DFT results

According to r2SCAN+rVV10, AlCr₂VO₆ (aluminum chromium vanadium oxide) in R3, No. 146 has a volumetric mass density of 4.91 g cm⁻³, a signed distance to the hull of all other phases (positive above) of 25 meV/atom and an energy of cohesion of 6.06 eV per atom.

According to DFT (r2SCAN), ZrCu4Cd in F-43m has an E_f of -0.2 eV per atom.

According to hybrid DFT (HSE06), FrCsTe (francium cesium telluride) in F-43m, No. 216 has a computed energy gap of 2.4 eV.

According to hybrid DFT (HSE06), CsNaZrS₃ (cesium sodium zirconium sulfide) in Cmcm, No. 63 has a computed minimum vertical gap between the valence and conduction bands of 2.80 eV.

At the DFT (r2SCAN) level, Mg₂AlTaN₄ (magnesium aluminum tantalum nitride) in P2/c, No. 13 shows a computed energy gap of 2.0 eV.

At the DFT-PBE level, KAlS₂ (potassium aluminum sulfide) in C2/c, No. 15 shows a volume of 28 Å³/atom.

At the r2SCAN+rVV10 level, intermetallic La₅TiBi₃ in P6₃/mcm, No. 193 shows a volume of 32 Å³/atom.

At the G0W0 with the Bethe-Salpeter equation (from r2SCAN) level, BaB₄O₇ in Pmn2₁, No. 31 (remark: estimated for the indirect exciton, with the direct one at 9.42 eV) shows a computed optical energy gap from BSE on top of G0W0 of 9.02 eV.

According to DFT (r2SCAN), Cs3Fe4S6 in P-1 has a largest site-resolved magnetic moment of 3.22 μB, a saturation magnetisation μ_0M_s of 0.00 T and an energy by which FM order is favored over the best competing order of -198 meV per magnetic atom.

According to r2SCAN+rVV10, BaSbN in Pnma, No. 62 has a computed minimum vertical gap between the valence and conduction bands of 0.80 eV.

According to r2SCAN+U, Sc₂Cr₂O₇ (scandium chromium oxide) in C2/m, No. 12 has an E_f of -2.9 eV per atom.

According to DFT (r2SCAN), BiTi₆S₈ (bismuth titanium sulfide) in P-6, No. 174 has a volumetric mass density of 4.66 g cm⁻³, a signed distance to the hull of all other phases (positive above) of 101 meV/atom, an energy of cohesion of 5.05 eV per atom and a DOS at the Fermi level of 0.39 per eV per atom.